Mn5Co3 (space group Cmmm) / r2SCAN+rVV10 / total magnetic moment per atom: 1.75 μ_B/atom
MgInPSe (space group R3m, rhombohedral), (112̄0) surface plane / r2SCAN+rVV10 / γ_surf: 0.75 J/m^2